formula	symmetry	functional	remark	Sc2Se3–Sc2S3 mixing energy (P21/m endmembers as reference) [meV atom⁻¹]
monoclinic S2Sc2Se	Pm, #6	DFT-HSE06	doubtful: it includes the strain energy of another functional's geometry	3.435